4H-SiC (space group P63mc), C on Si's site next to a vacancy of Si, on the hexagonal site of Si and the quasi-cubic site of Si, net spin 2 μB at charge -2 and 1 μB at charge -3 by HISS (remark: the spin is unsure) → mass-weighted displacement ΔQ between the charge states (-2/-3) 0.76 amu^½ Å, largest displacement of an atom between the charge states (-2/-3) 0.08 Å
amorphous mixed oxide of indium, gallium and zinc in the atomic proportions 2:1:3, In atom (bonded to 6 O; 2.50 Å from the defect) at interstitial H (charge -1; as a hydroxyl; nearest metals Zn at 2.3 Å, In at 2.5 Å, Zn at 2.6 Å, In at 2.8 Å and In at 2.8 Å) by DFT (r2SCAN) (remark: not checked against measurements; a learned potential made the glass; it may ionize in a larger cell; metals trap two of the electrons, and in HSE06 such forms are almost never as stable as charge +1; without the cell's charged background, about 0.2 eV higher per unit of positive charge; with the core hole its sign may differ) → initial-state In 1s binding-energy shift (relative to its element's mean in the defect-free film) -0.09 eV, initial-state In 1s binding-energy shift (relative to the same atom without the defect) -0.19 eV
cubic In2O3 (space group Ia-3) in which Mo replaces 1.56% of the In atoms (4.8×10²⁰ cm⁻³), periodic supercell, dopant charge state q = 0, site next to 6 O, undoped r2SCAN cell parameters, site point group -3, SOC not included by LAK on r2SCAN geometries (remark: not checked against measurements; another form is close in energy, and other methods may prefer it; dopant states pin the Fermi level, so the carrier count is an estimate) → share of the conduction band edge on Mo 5.1 %, spin splitting of the conduction band edge (minority minus majority) 0.033 eV
alpha-Al2O3 (space group R-3c), (Hf_Al + La_Al) complex, charge 0, spin 1/2, about C3 symmetry, nucleus: O with 3 Al at 1.80 to 1.94 Å and 1 La at 2.16 Å, 4.05 Å from the atom with the most spin, mean of 3 alike by hybrid DFT (HSE06) → isotropic ¹⁷O hyperfine coupling a -2.91 MHz, axial ¹⁷O hyperfine coupling b (A∥ = a + 2b) -0.74 MHz, quadrupole coupling eQVzz/h of ¹⁷O 3.87 MHz, field-gradient asymmetry η 0.63, net spin on the atom (in its Voronoi cell) 0.005 electrons, net p spin on the atom (in its PAW sphere) 0.002 electrons
otherwise H-covered AlN(0001), reaction InCH3(g) + NH2* → NH(InH(CH3))* (insertion in a surface bond) at a surface Al atom, H on three top atoms in four, a neighbouring Al bears H, 1.00 nm² cell by transition-state theory on r2SCAN+rVV10 (remark: not checked against measurements; a higher saddle may lie on the way; a lower path may exist; the path was followed in a higher electronic state; the surface rearranged as it relaxed) → log10 of the rate of crossing the barrier in s⁻¹ (from the gas at 1 Torr, per free site, 1100 °C) 1.1, log10 of the rate of crossing the barrier in s⁻¹ (from the gas at 1 Torr, per free site, 1350 °C) 1.4, log10 of the rate of crossing the barrier in s⁻¹ (from the gas at 1 Torr, per free site, 1600 °C) 1.7, log10 of the rate constant of crossing the barrier in s⁻¹ (from the adsorbed state, 1100 °C) 2.7, log10 of the rate constant of crossing the barrier in s⁻¹ (from the adsorbed state, 1350 °C) 4.3, log10 of the rate constant of crossing the barrier in s⁻¹ (from the adsorbed state, 1600 °C) 5.5
V_O with 2 N substituting for 2 adjacent O, near the amorphous HfO2/amorphous In2O3 interface, 0.6 Å from interface 1 on the amorphous In2O3 side by HISS (remark: one site in one model; a metastable level in HSE06; the glass itself may hold the carrier; includes a wider rearrangement of the stack; an unsure charge correction; the same calculation in HSE06 missed its lab check) → transition level above valence band of amorphous In2O3 (+6/+5) 2.20 eV
interstitial C near the interface of Al2O3 on 4H-SiC(0001), 3.1 Å into the amorphous Al2O3 from interface 1, the Si face, (0001), of 4H-SiC against Al2O3, bonded to 1 Al + 2 O at charge +2, bonded to 4 Al at charge -4, Fermi level at the VBM of 4H-SiC, against graphite by hybrid DFT (HSE06) (remark: one site in one model; includes a wider rearrangement of the stack; the defect moves or rebonds away from this site; not converged with the cell's size; its depth differs with its charge; not checked against measurements) → formation energy (charge -4) 11.37 eV
the reaction Al(N(CH3)2)2(acac)* → Al(N(CH3)2)2* + acac* on Al-terminated Ni2Al3(10-11), acac: acetylacetonate by optB88-vdW//rev-vdW-DF2 (remark: the same calculation in rev-vdW-DF2 missed its lab check; the saddle has no imaginary mode on a rigid slab) → activation barrier from the adsorbed reactant 0.97 eV, energy of the transition state relative to the gas-phase reactant -2.76 eV
clean Co(0001), surface Co atom (bonded to 9 Co, and to O of the adsorbate; 0.1 Å above the adsorbate-free surface's top heavy atom; one of 2 alike) beside intact adsorbed butanal, adsorbed at an areal density of 1.19/nm² by r2SCAN on r2SCAN+rVV10 geometries → Bader charge of Co (ground state) 0.18 e, Bader charge of Co (with the core hole, counting its charge) 0.05 e, local spin moment of Co (ground state) 1.91 μB, local spin moment of Co (with the core hole) 0.58 μB
the aqueous oxidation of the Si-Si bond of Si(OH)2-Si on an edge of a ten-atom cage cut from silicon and capped with H, as on a (100) face (a cluster model of silicon) by H2O2 with F⁻, 3 further explicit waters, etchant at 1 mol/L, its parts already together, multistep oxidation by ωB97M-V/SMD//B3LYP-D4 (remark: this method missed its lab check) → electronic energy of the reactant complex relative to the separated reactants -62.1 kJ/mol, electronic energy of the first transition state relative to the separated reactants (Si-F forms) -32.6 kJ/mol, electronic energy of the first intermediate relative to the separated reactants (adduct) -53.8 kJ/mol, electronic energy of the second transition state relative to the separated reactants (Si-Si breaks) -40.0 kJ/mol, electronic energy of the second intermediate relative to the separated reactants (with the bond broken and a new group on the center) -56.6 kJ/mol, electronic energy of the third transition state relative to the separated reactants (Si-O forms, O-O breaks and 2 H transfers) 2.6 kJ/mol
Mg3CdTe4 (space group P-43m), Ca on Mg's site, an ordered alloy, with the pure elements as reservoirs by rev-vdW-DF2 with HSE06 band edges (remark: not checked against measurements) → formation energy with Fermi level in mid gap -0.74 eV, most stable charge with Fermi level in mid gap 0.00 e
amorphous SrTiO3 network, reaction Ti-O + H2 → Ti-H + H-O of one molecule with one Ti-O bond, single site picked for low TS energy, d(Ti–O) = 1.79 Å, attacked Ti coordination 5 O, leaving O coordination 1 Ti + 3 Sr, angles to the bond at that O = 108°, 119°, 131° by rev-vdW-DF2 on r2SCAN+rVV10 geometries (remark: barely checked against measurements; a learned potential made the glass; other bonds change too; probably about 0.2 eV too low, to judge by coupled cluster on molecules; the search is unsure in glasses with a metal; reducing the cations instead may be far more favourable; includes the molecule's move from another atom, where it may react more easily; the attacked bond doesn't fully break) → activation barrier (from the molecule's lowest state beside the bond) 0.43 eV
a-Ga-Zn-O (cation ratio Ga:Zn = 1:1), O atom (of a hydroxyl; neighbours Ga at 1.89 Å (which has 4 O), Zn at 2.01 Å (4 O), Zn at 2.25 Å (4 O); H at 1.011 Å; 1.01 Å from the defect) at interstitial H (charge +1; as a hydroxyl; nearest metals Ga at 2.3 Å, Zn at 2.4 Å, Zn at 2.5 Å, Ga at 2.7 Å and Ga at 2.8 Å) by LAK ΔSCF on r2SCAN geometries (remark: a learned potential made the glass; without the cell's charged background, about 0.2 eV higher per unit of positive charge) → core-level O 1s binding-energy shift (relative to its element's mean in the defect-free film) 1.61 eV
RhCp(CO)2 adsorbed on Rh(100) by detailed balance with unit sticking on r2SCAN+rVV10//rev-vdW-DF2 (remark: the same calculation in rev-vdW-DF2 missed its lab check on binding energies; an adsorbate's ring lies on the surface, and has nearly left its metal) → log10 of the desorption rate constant in s⁻¹ (200 °C) -32.2, log10 of the desorption rate constant in s⁻¹ (300 °C) -23.3, log10 of the desorption rate constant in s⁻¹ (400 °C) -17.1
gaseous TaCl5(thf), name: pentachloro(tetrahydrofuran)tantalum by G0W0@ωB97X-D3(BJ)//ωB97X-D3(BJ) (remark: not checked against measurements) → binding energy of occupied level 19 (counted from the highest, with levels of like energy grouped) 18.4 eV, binding energy of occupied level 20 (counted from the highest, with levels of like energy grouped) 20.9 eV, binding energy of occupied level 21 (counted from the highest, with levels of like energy grouped) 20.9 eV, binding energy of occupied level 22 (counted from the highest, with levels of like energy grouped) 24.4 eV, binding energy of occupied level 23 (counted from the highest, with levels of like energy grouped) 24.5 eV, binding energy of occupied level 24 (counted from the highest, with levels of like energy grouped) 24.6 eV
H-covered InN(0001) surface with (2×2) periodicity and N adatoms, reaction InCH3(g) → InCH3* (adsorption of a growth species), surface supercell of 1.30 nm² by HSE06-D3(BJ)//r2SCAN+rVV10 (remark: not checked against measurements; a bond of the slab itself opens) → adsorption energy (negative if bound) -2.25 eV